Simulation summary

AlF(ads) on Ir(111), surface cell area 1.03 nm² / rev-vdW-DF2 / work function at a coverage of 15.5 per nm²: 3.64 eV / average Bader charge per adsorbate at a coverage of 15.5 nm⁻²: 1.35 e
amorphous In-Zn-O with In:Zn = 1:1, O atom (bonded to 3 In and 1 Zn; 2.66 Å from the defect) at interstitial H (charge -1; as H on metal; nearest metals In at 2.0 Å, In at 2.0 Å, Zn at 2.8 Å, In at 2.9 Å and In at 3.8 Å) / r²SCAN (remark: such values missed their lab check; a learned potential made the glass; usually not the lowest form at this charge) / C_Q (e²qQ/h) of ¹⁷O: -2.04 MHz / electric-field-gradient (EFG) asymmetry η: 0.85
clean (101)-oriented anatase-type TiO$_2$ surface, Br atom (bonded to Ti of the surface; accepting an H bond from O) of reacted HBr (split into Br (on Ti) and H (on O)), 0.86 nm⁻² coverage / r²SCAN+rVV10 (remark: other products may be lower) / d(Br–Ti_surf): 2.48 Å / H···A distance as acceptor A in O–H···A: 2.47 Å / height along the surface normal, measured from the adsorbate-free slab's topmost heavy atom: 1.7 Å
gas-phase dissociation c-C4F7⁺ → C4F6 (SMILES FC1(F)[C]C(F)(F)C1(F)F) + F⁺, parent molecule: heptafluorocyclobutyl radical / ωB97M-V//ωB97X-D3(BJ) (remark: not checked against measurements) / dissociation energy at 0 K: 12.69 eV
bond-breaking step that turns adsorbed RhF$_2$ into adsorbed RhF plus fluorine adatom on Al/Rh-terminated RhAl(110) / r²SCAN+rVV10//rev-vdW-DF2 (remark: this method puts whole depositions too far uphill) / reaction energy E$_{rxn}$, non-interacting separate adsorbates: 0.25 eV
Al(CH3)2F adsorbed on Al-terminated Al3Ti(110) / optB88-vdW//rev-vdW-DF2 (remark: the same calculation in rev-vdW-DF2 missed its lab check on binding energies; some starts fell apart, so it may be short-lived) / harmonic Gibbs free energy of adsorption at 10 Pa and 200 °C: 0.02 eV / harmonic Gibbs free energy of adsorption at 10 Pa and 300 °C: 0.28 eV / harmonic Gibbs free energy of adsorption at 10 Pa and 400 °C: 0.55 eV
surface of amorphous InGaZnO$_4$, initially clean, with HF adsorbed at an areal density of 12.0 nm⁻², reaction HF(g) → HF(surface, split or whole), 1.16 nm² surface cell / r²SCAN+rVV10 (remark: not checked against measurements; a rebuilt layer, which a real surface needn't reach; one patch of a glass that a learned potential made) / coverage-averaged reaction energy, 0 → this coverage: -1.49 eV / mean differential reaction energy over the coverage step from 7.7 per nm² to this coverage: -1.09 eV
4H-silicon carbide, defect pair of N in an interstitial position and an As atom occupying a Si lattice site, 4H polytype, charge +1, spin 1/2, on the quasi-cubic site of Si, about C1 symmetry, nucleus: As with 4 C at 1.84 to 1.92 Å, part of the defect, 1.84 Å from the atom with the most spin / HSE (remark: the isotropic part lacks core polarization; in a test radical the isotropic part was over 25% off the all-electron value) / isotropic hyperfine coupling to arsenic-75: -78.8 MHz / ⁷⁵As anisotropic HFCC (A∥ − A$_{iso}$)/2: -5.79 MHz
clean Si(001)-2×1, band of the symmetric Si-H stretch of SiH2 bonded to two Si (one mode per cell) at the reacting site after the step SiH2(g) → SiH2* (at the two atoms of one dimer (bare Si and bare Si)), 2.4 nm² cell / GGA-PBEsol (remark: the product may have lower forms) / mean bond distance of the stretching bonds: 1.499 Å
the gas-phase ion-pair formation e⁻ + GeS2 → GeS⁺ + S⁻ + e⁻ / PBE0-D3(BJ)//ωB97X-D3(BJ) (remark: not checked against measurements) / thermodynamic energy threshold E$_{thr}$ at 0 K: 10.59 eV
dissociation of adsorbed Al(N(CH$_3$)$_2$)F into adsorbed AlF and N(CH$_3$)$_2$ on Al-terminated RuAl(100) / harmonic transition-state theory on r²SCAN+rVV10//rev-vdW-DF2 (remark: the same calculation in rev-vdW-DF2 missed its lab check on barriers) / log10 k$_f$(200 °C) in s⁻¹: 0.2 / log10 k$_f$(300 °C) in s⁻¹: 2.5 / log10 k$_f$(400 °C) in s⁻¹: 4.2 / log10(k$_{rev}$/s⁻¹) at 300 °C, per site at unit coverages: 10.4
amorphous Zr$_2$Al$_2$O$_7$ with one added Li atom, in the 0 charge state, mean over the most stable site of each cell / HSE06 on r²SCAN geometries (remark: not checked against measurements; a learned potential made the glass; charge or spin leaves the guest in some cells) / solution energy relative to a free Li atom: -2.18 eV
titanium disilicide [Fddd], freestanding 1.07 nm (001) film, 5-atomic-layer slab, current in the [1$\bar{1}$0] direction at 300 K, axes chosen so that a < b < c / r²SCAN (remark: not checked against measurements; magnetic here, unlike the bulk, perhaps spuriously; functionals differ widely on its moments) / ballistic-limit G/W (chemical potential shift Δμ = -0.2 eV): 4.97 G₀/nm / ballistic-limit G/W (chemical potential shift Δμ = -0.1 eV): 4.40 G₀/nm / ballistic-limit G/W (chemical potential shift Δμ = +0.1 eV): 5.78 G₀/nm / ballistic-limit G/W (chemical potential shift Δμ = +0.2 eV): 6.16 G₀/nm
m-phase HfO$_2$ (P21/c) containing gadolinium at 3.12% and niobium at 3.12% of all cations, 0 GPa, Hf$_{30}$GdNbO$_{64}$ quasirandom supercell, single configuration / DFT-LDA (remark: not checked against measurements) / energy relative to the polar o-phase (Pca2_1): -44.9 meV per formula unit
Ta(HBr)(NH)(ads) → Ta(NH)(ads) + HBr(ads) on ε-TaN(10$\bar{1}$1) (N termination) / harmonic transition-state theory on RPBE//rev-vdW-DF2 / log10 k$_f$(200 °C) in s⁻¹: 9.4 / log10 k$_f$(300 °C) in s⁻¹: 10.0 / log10 k$_f$(400 °C) in s⁻¹: 10.4 / log10(k$_{rev}$/s⁻¹) at 300 °C, per site at unit coverages: 10.2
W_Mo-V_Se defect pair in a free-standing 2H-MoSe$_2$ monolayer / r²SCAN+rVV10 (remark: a lower bound, as the guest's own compounds aren't counted; not checked against measurements) / formation energy at q = 0 under molybdenum-rich conditions with body-centered cubic tungsten as the W source: 2.25 eV / formation energy at q = 0 under selenium-rich conditions with body-centered cubic tungsten as the W source: 1.22 eV
C substituting for Si at the (011) twin boundary in MnP-type NiSi, one solute atom per 0.66 nm² / RPBE (remark: not checked against measurements) / solute segregation energy to the energetically preferred site from a substitutional site in bulk NiSi (negative if bound): -0.32 eV
β-Ga$_2$O$_3$ (C2/m) with substitutional Br_O at a concentration of 1.6×10²¹ cm⁻³ (2.78% of O sites), periodic array of neutral dopants, site beside 3 Ga (1 of them tetrahedral), at the undoped r2SCAN lattice, no spin-orbit coupling / HSE06 on r²SCAN geometries (remark: this method missed its lab check; forms that distort the whole host were lower) / theoretical ΔE$_g$ (undoped host, same electron density, jellium background): -0.168 eV / increase in the absorption threshold energy on adding the same number of electrons to the undoped host in jellium: 1.290 eV / conductivity effective mass of the undoped host with an equal electron concentration in jellium: 0.450 mₑ / bare plasma frequency ω$_p$ of the dopant-free host with equally many electrons in jellium: 2.20 eV
amorphous SiO$_2$ with 4.1×10¹⁴ OH/cm², reaction O-H* + MoO2Cl2 → O-MoO2Cl* + HCl at a full inhibitor layer of butylphosphonic acid (bound by BuPO3H2 + OH* → PC4H10O3* + H2O; 3.4 per nm²), 1.45 nm² supercell / rev-vdW-DF2//r²SCAN+rVV10 (remark: not checked against measurements; an unconfirmed saddle; one patch of a glass that a learned potential made; the slab has a lower form) / energy of the transition state with respect to the separated reactants: 1.44 eV / activation barrier relative to the adsorbed state: 2.10 eV
reaction MoH2Cp2* → MoH2(Cp)* + (Cp)* on Mo/N-terminated β-Mo2N(001) / harmonic transition-state theory on RPBE//rev-vdW-DF2 (remark: it probably has a faster way to split) / log10 k$_f$(200 °C) in s⁻¹: 13.0 / log10 k$_f$(300 °C) in s⁻¹: 13.1 / log10 k$_f$(400 °C) in s⁻¹: 13.1 / log10(k$_{rev}$/s⁻¹) at 300 °C, per site at unit coverages: 8.0 / reactive sticking coefficient at 300 °C (log10): 0.0
bare Ru(0001), bis(ethylcyclopentadienyl)ruthenium adsorbed on a full inhibitor layer of butylamine (bound by BuNH2 → C4H10N* + ½ H2; 2.5 per nm²), less one molecule per cell,, 1.57 nm² cell, gas at 10 Pa / transition-state theory on optB88-vdW//r²SCAN+rVV10 (remark: not checked against measurements; with estimated vibrations) / log10 of the equilibrium site occupancy (fraction of sites) by the intact molecule at 250 °C, neglecting reactions: -0.4
Mo(110) slab with a p(2×1) array of O adatoms in threefold-coordinated hollows (½ monolayer), surface Mo atom (bonded to O and 10 Mo, and to Cl of the adsorbate; 1.1 Å below the adsorbate-free surface's top heavy atom; one of 4 alike) beside reacted HfCl4 (split into Cl3Hf (on Mo and O) and Cl (on Mo)), 0.89 nm⁻² coverage / r²SCAN on r²SCAN+rVV10 geometries (remark: other products may be lower) / Mo Bader charge (ground state): 0.32 e / Mo Bader charge (core-hole state, incl. hole charge): -0.12 e / spread of the Mo 3d5/2 initial-state shifts across like atoms (highest minus lowest): 0.34 eV
gaseous C7H4F3 (SMILES FC(F)(F)c1[c]cccc1) / ωB97M-V//ωB97X-D3(BJ) (remark: not checked against measurements) / adiabatic ionization energy: 8.64 eV
In/Ta co-doped orthorhombic Pbcn ZrO$_2$ with 12.5% In and 12.5% Ta on the cation sites, 0 GPa, Zr$_{24}$In$_4$Ta$_4$O$_{64}$ quasirandom supercell, single configuration / HSE06 on r²SCAN+rVV10 geometries (remark: not checked against measurements) / ΔE$_{HOMO}$ relative to the polar Pca2_1 phase, aligned at the anions: -0.28 eV / ΔE$_C$ relative to the polar Pca21 phase (aligned at the anions): 0.08 eV
SnI$_4$ adsorbate on the clean (111) surface of copper, coverage 1.14 per nm², reacted: split into SnI2 (on Cu) and 2 × I (on Cu), 2 I-Sn bonds opened / vdW-DF2 (remark: the same calculation in r2SCAN+rVV10 missed its lab check) / E$_{ads}$ for reactive adsorption from the gas phase (negative if exothermic): -3.13 eV
gas-phase FeF$_2$(CO)$_2$⁺ production via e⁻ + FeF$_2$(CO)$_3$ → FeF$_2$(CO)$_2$⁺ + CO + 2e⁻ / B2GP-PLYP-D3(BJ)//ωB97X-D3(BJ) (remark: not checked against measurements; a ground state's spin is unsure) / thermodynamic energy threshold E$_{thr}$ at 0 K: 9.41 eV
bimolecular gas-phase exchange Si(CH$_3$)$_4$ + BH$_3$ → SiH(CH$_3$)$_3$ + BH$_2$CH$_3$ / PW6B95-D3(BJ)//ωB97X-D3(BJ) (remark: not checked against measurements) / 298 K reaction enthalpy: -12.9 kJ/mol
single Fe atom on freestanding monolayer 1H-WSe$_2$ with one W and three adjacent Se atoms removed from the upper face, adsorbed from above / r²SCAN+rVV10 / QTAIM charge of Fe: 0.56 e / m$_{Hirshfeld}$(Fe): 2.63 μB / total spin moment of the cell: 2 μB / r$_{min}$(Fe–Se): 2.40 Å / r$_{min}$(Fe–W): 2.58 Å
cobalt–barium neutral-atom pair in isolation, lowest state found, head-on (180° c.m. scattering), c.m. energies / scalar-relativistic r²SCAN (remark: not checked against measurements) / distance of closest approach r$_0$ at E = 300 eV: 0.858 Å / distance of closest approach r$_0$ at E = 1000 eV: 0.629 Å / distance of closest approach r$_0$ at E = 3000 eV: 0.4521 Å
InGaZnO$_4$ (space group R3m) with 6.25% Si substitution on the Ga sublattice (7.7×10²⁰ cm⁻³), crystalline, Ga and Zn in distinct layers, ordered neutral dopants, lattice constants fixed at pristine r2SCAN values, SOC neglected / LAK on r²SCAN geometries (remark: not checked against measurements) / Fermi energy E$_F$ above the conduction-band minimum (CBM): 0.971 eV
platinum [Fm$\bar{3}$m], Te_Pt at the (111) CTB / RPBE on r²SCAN geometries (remark: not checked against measurements) / E$_{seg}$ at the site nearest the fault plane, negative for binding: -0.140 eV
gas-phase reaction e + CoHCl$_2$ → CoHCl + Cl⁺ + 2e / B2GP-PLYP-D3(BJ)//ωB97X-D3(BJ) (remark: not checked against measurements; spin-contaminated) / thermodynamic energy threshold E$_{thr}$ at 0 K: 15.25 eV